Calculated properties

We ran PBEsol ΔSCF on r²SCAN+rVV10 geometries on a C atom (bonded to H and 2 C; C-C 1.37 to 1.44 Å; one of 2 alike) of intact adsorbed MgCp2 on O-covered Mo(110) (0.50 ML, threefold sites, 2×1) (coverage = 0.89/nm2) (remark: not checked against measurements; partly dissociated, with a bond stretched by over 18%) and found that its core-level C 1s binding-energy shift (relative to C bonded to H, 2 C and Mg in gaseous MgCp2, after adding the adsorbate-free surface's work function) is -0.87 eV. We ran PBEsol ΔSCF on r²SCAN+rVV10 geometries on a C atom (in C2H6N; bonded to 3 H and N; 2.1 Å above the adsorbate-free surface's top heavy atom) of reacted Sn(NMe2)4 (split into C6H18N3Sn (on Si) and C2H6N (on Si)) on bare (100)-oriented silicon surface with asymmetric dimers in a primitive (2×2) pattern (coverage = 0.85/nm2) (remark: not checked against measurements; other products may be lower) and found that its C 1s CLS w.r.t. C coordinated to 3 H and 1 N in a free Sn(NMe2)4 molecule is -0.07 eV. When a C atom (bonded to 2 H, C and Al; C-C 1.53 Å, C-Al 1.96 Å) of intact adsorbed AlEt3 on clean surface of InGaZnO4 in the amorphous phase (coverage = 0.86/nm2) is calculated with r²SCAN ΔSCF on r²SCAN+rVV10 geometries (remark: not checked against measurements; one small patch, and a learned potential made the glass; at best metastable, as a reacted form is lower), the C 1s core-level shift vs. C bonded to 2 H, C and Al in gas-phase Al(C2H5)3 is -0.22 eV, the initial-state part of the C 1s shift (relative to C bonded to 2 H, C and Al in gaseous AlEt3) is 0.97 eV and the final-state (screening) part of the C 1s shift (relative to C bonded to 2 H, C and Al in gaseous AlEt3) is -1.19 eV. We ran RPBE ΔSCF on r²SCAN+rVV10 geometries on a C atom (in CH; bonded to H, and to O and Ir of the surface) of reacted CH2 (split into CH (on Ir and O) and H (on Ir)) on O-covered Ir(111) (0.25 ML, fcc sites, 2×2) (coverage = 0.98/nm2) (remark: not checked against measurements; other products may be lower) and found that its ΔE_B(C 1s) relative to C bound to 4 H in CH4(g), with the adsorbate-free work function φ added to the Fermi-referenced E_B is -0.24 eV. We ran PBEsol ΔSCF on r²SCAN+rVV10 geometries on a C atom (bonded to 3 H and C) of intact adsorbed BuSH on clean (100) surface of TiN (coverage = 0.86/nm2) (remark: not checked against measurements; the hole is probably overscreened in this small cell) and found that its core-level C 1s binding-energy shift (relative to C bonded to 3 H and C in gaseous BuSH, after adding the adsorbate-free surface's work function) is -1.68 eV. We ran PBEsol ΔSCF on r²SCAN geometries on a carbon–fluorine defect pair (CSi–FO) in alpha-quartz silica (P3221) (charge -1, atom: C with 3 O at 1.41 to 1.46 Å and 1 Si at 2.15 Å, part of the defect) (remark: such values missed their lab check) and found that its C 1s core-level binding energy shift relative to substitutional C on the Si site in charge state 0 is -3.76 eV. We ran PBEsol ΔSCF on r²SCAN+rVV10 geometries on a C atom (bonded to H, N and C; one of 2 alike) of intact adsorbed pyridine on amorphous Al2O3 with a surface fluorine density of 7.2 nm⁻² (coverage = 0.90/nm2) (remark: not checked against measurements; one small patch, and a learned potential made the glass; the surface is metastable, as it has a lower form) and found that its core-level C 1s binding-energy shift (relative to C bonded to H, N and C in gaseous pyridine) is 1.28 eV. When a C atom (bonded to 3 H and N; one of 3 alike) of intact adsorbed NMe3 on bare CoSi2(111), ending in a Si-Co-Si trilayer (coverage 0.91 per nm²) is calculated with RPBE ΔSCF on r²SCAN+rVV10 geometries (remark: not checked against measurements), the core-level C 1s binding-energy shift (relative to C bonded to 3 H and N in gaseous NMe3, after adding the adsorbate-free surface's work function) is -0.34 eV. We ran r²SCAN ΔSCF on r²SCAN+rVV10 geometries on a C atom (bonded to 3 H and C) of intact adsorbed SiMe3(OEt) on a-HfO2 with OH coverage of 6.7 nm⁻² (coverage = 0.84/nm2) (remark: not checked against measurements; one small patch, and a learned potential made the glass) and found that its core-level C 1s binding-energy shift (relative to C bonded to 3 H and C in gaseous SiMe3(OEt)) is -0.76 eV, its initial-state part of the C 1s shift (relative to C bonded to 3 H and C in gaseous SiMe3(OEt)) is 0.59 eV and its final-state (screening) part of the C 1s shift (relative to C bonded to 3 H and C in gaseous SiMe3(OEt)) is -1.35 eV. When a C atom (in C6H19N2Si, which has no bond to the surface; bonded to 3 H and Si; C-Si 1.86 Å) of reacted SiMe2(NMe2)2 (turned into C6H19N2Si (with H from the slab, with no bond to the surface)) on hydroxylated anatase TiO2(001), with 4.7 terminal OH per nm² (coverage 0.78 per nm²) is calculated with r²SCAN ΔSCF on r²SCAN+rVV10 geometries (remark: not checked against measurements; the real surface's full reconstruction is left out; other products may be lower), the C 1s XPS chemical shift vs. C bonded to 3 H and one Si in gas-phase BDMADMS is 1.44 eV, the C 1s core-electron binding-energy shift excluding final-state effects, relative to C coordinated by 3 H and Si in gas-phase SiMe₂(NMe₂)₂ is 2.14 eV and the final-state screening contribution to the C 1s core-level shift vs C bound to 3 H and one Si in gaseous bis(dimethylamino)dimethylsilane is -0.70 eV. When a C atom (in C5H7CuO2; bonded to O and 2 C; one of 2 alike) of the adsorbed product of the step Cu(acac)2 → Cu(acac)* + acac* on bare Ru(0001) surface (coverage = 0.99/nm2) is calculated with PBEsol ΔSCF on r²SCAN+rVV10 geometries (remark: not checked against measurements; the product may have lower forms), the ΔE_B(C 1s) relative to C bound to 4 H in CH4(g), with the adsorbate-free work function φ added to the Fermi-referenced E_B is 0.10 eV. We ran PBEsol ΔSCF on r²SCAN geometries on a substitutional oxygen impurity (OC) in cubic diamond (carbon) (charge -2, atom: C with 1 O at 1.37 Å and 3 C at 1.51 to 1.59 Å, 1.4 Å from the defect) (remark: such values missed their lab check) and found that its C 1s core-electron binding energy shift (ΔCEBE) relative to the pristine lattice is -0.30 eV. We ran PBEsol ΔSCF on r²SCAN+rVV10 geometries on a C atom (in C2H4O; bonded to 3 H and C) of reacted MeCHO (inserted into a surface Si-N bond) on NH2/NH-terminated a-Si3N4 (4.3 NH2 nm⁻², 4.3 NH nm⁻²) (coverage = 0.86/nm2) (remark: not checked against measurements; one small patch, and a learned potential made the glass; the surface is metastable, as it has a lower form; other products may be lower) and found that its core-level C 1s binding-energy shift (relative to C bonded to 3 H and C in gaseous MeCHO) is -2.25 eV. When a C atom (bonded to 4 Si at 1.85 to 2.00 Å; 2.0 Å from the defect's centre; 1.3 Å into the 4H-SiC from the interface at the Si face (0001) of 4H-SiC) at a Si dangling bond (backed by three C) (charge -1; 0.5 Å into the 4H-SiC from the interface at the Si face (0001) of 4H-SiC) in a stack of nitrided SiO2 on the (0001) and (000-1) faces of 4H-SiC is calculated with r²SCAN ΔSCF on HSE06 geometries (remark: atoms' shifts narrowly missed their lab check; one small model of the interface), the shift in the carbon 1s core-electron binding energy from its mean inside the pristine 4H-SiC is -0.73 eV. We ran RPBE ΔSCF on r²SCAN+rVV10 geometries on a C atom (bonded to 2 C and N) of intact adsorbed aniline on bare Cu(111) surface (coverage = 1.14/nm2) (remark: not checked against measurements) and found that its core-level C 1s binding-energy shift (relative to C bonded to N and 2 C in gaseous aniline, after adding the adsorbate-free surface's work function) is -0.89 eV. We ran r²SCAN ΔSCF on r²SCAN+rVV10 geometries on a C atom (in CH3In; bonded to 3 H and In) of reacted InMe3 (split into CH3In (on Ta) and 2 × CH3 (on Ta)) on uncovered, distorted (100) face of TaN in its cubic phase (coverage = 0.65/nm2) (remark: not checked against measurements; the thin slab distorts; the surface is metastable, as it has a lower form; the slab is probably too thin, so it may be 0.4 eV off; other products may be lower; the hole is probably overscreened in this small cell; a charge-transfer final state, so the main line may lie higher) and found that its C 1s core-level shift relative to C bonded to 3 H and In in gas-phase InMe3, with the work function of the adsorbate-free surface added is -1.55 eV and its final-state (screening) part of the C 1s shift (relative to C bonded to 3 H and In in gaseous InMe3, after adding the adsorbate-free surface's work function) is -1.83 eV. We ran r²SCAN ΔSCF on a boron–vacancy defect pair (BSi–VC) in 4H-silicon carbide (P63mc) (4H polytype, charge +1, on the C site with 4 Si at 1.88 to 1.90 Å and the Si site with 4 C at 1.89 to 1.90 Å, atom: C with 1 B at 1.64 Å and 3 Si at 1.91 to 1.92 Å, 1.6 Å from the defect) (remark: such values missed their lab check) and found that its C 1s BE shift referenced to the same crystallographic site in the pristine host is 0.49 eV, its C 1s BE shift referenced to the mean over C sites in the pristine host is 0.52 eV, its C 1s initial-state CLS vs. the equivalent site in defect-free bulk is 0.52 eV and its final-state contribution to the C 1s core-level shift relative to the same site in the perfect crystal is -0.03 eV. When a C atom (bonded to 3 H and N; one of 6 alike) of intact adsorbed ZrCp(NMe2)3 on bare Rh(111) surface (coverage = 1.01/nm2) is calculated with RPBE ΔSCF on r²SCAN+rVV10 geometries (remark: not checked against measurements), the C 1s BE shift (adsorbate-free surface WF added, ref. C bonded to 3 H and N in ZrCp(NMe2)3 gas) is -0.47 eV. We ran r²SCAN ΔSCF on r²SCAN+rVV10 geometries on a C atom (in CH3; bonded to 3 H, and to Al and 2 Ni of the surface) of reacted GaMe3 (split into C2H6Ga (on Ni) and CH3 (on Al and Ni)) on clean (110) surface of NiAl (coverage = 1.08/nm2) (remark: not checked against measurements; other products may be lower) and found that its C 1s core-electron binding energy shift (ΔCEBE) from C attached to 3 H and one Ga in gaseous Me3Ga, with the substrate's pre-adsorption work function φ added is -0.70 eV, its initial-state part of the C 1s shift (relative to C bonded to 3 H and Ga in gaseous GaMe3, after adding the adsorbate-free surface's work function) is 2.27 eV and its final-state (screening) part of the C 1s shift (relative to C bonded to 3 H and Ga in gaseous GaMe3, after adding the adsorbate-free surface's work function) is -2.97 eV. When a C atom (bonded to 3 H and C) of intact adsorbed acetic acid on bare NiSi(010), in the setting Pnma, whose b is the shortest axis (coverage 0.89 per nm²) is calculated with RPBE ΔSCF on r²SCAN+rVV10 geometries (remark: not checked against measurements; the thin slab distorts; the surface is metastable, as it has a lower form; at best metastable, as a reacted form is lower), the ΔBE(C 1s) vs. C bonded to 3 H and C in AcOH(g) after adding Φ of the adsorbate-free surface is -2.17 eV. We ran HSE06 ΔSCF on r²SCAN+rVV10 geometries on a C atom (in C2H6Al; bonded to 3 H and Al; C-Al 1.96 Å) of reacted AlMe2Cl (split into C2H6Al (on O) and Cl (on Zn)) on hydroxylated wurtzite ZnO(0001), with 5.6 bridging OH per nm² (coverage 0.92 per nm²) (remark: not checked against measurements; the slab has an unscreened polarization field; other products may be lower) and found that its chemical shift of the carbon 1s binding energy relative to carbon bound to 3 H and Al in vapour-phase dimethylaluminium chloride is -3.65 eV. We ran HSE06 ΔSCF on r²SCAN+rVV10 geometries on a C atom (in C3H9Si; bonded to 3 H and Si; one of 2 alike) of reacted SiMe4 (split into C3H9Si (on Al and N) and CH3 (on Al)) on clean (10-10) surface of AlN (coverage = 1.08/nm2) (remark: not checked against measurements; other products may be lower) and found that its core-level C 1s binding-energy shift (relative to C bonded to 3 H and Si in gaseous SiMe4) is -0.76 eV. We ran r²SCAN ΔSCF on r²SCAN+rVV10 geometries on a C atom (in C10H10Hf; bonded to H, 2 C and Hf; one of 7 alike) of reacted HfCp2Me2 (split into C10H10Hf (on W) and 2 × CH3 (on W)) on bare W(110) surface (coverage = 0.88/nm2) (remark: not checked against measurements; other products may be lower) and found that its core-level C 1s binding-energy shift (relative to C bonded to H, 2 C and Hf in gaseous HfCp2Me2, after adding the adsorbate-free surface's work function) is -0.56 eV, its initial-state part of the C 1s shift (relative to C bonded to H, 2 C and Hf in gaseous HfCp2Me2, after adding the adsorbate-free surface's work function) is 1.66 eV and its final-state (screening) part of the C 1s shift (relative to C bonded to H, 2 C and Hf in gaseous HfCp2Me2, after adding the adsorbate-free surface's work function) is -2.22 eV.